Computed values

At the GW (G0W0 from PBE) level, ilmenite cadmium metastannate (+1.5% uniaxial deformation along [11-20], cell otherwise fixed) shows a computed band gap of 2.15 eV. Experiment gives unstrained CdSnO3 (ilmenite, R-3) a band gap of 3.07 eV.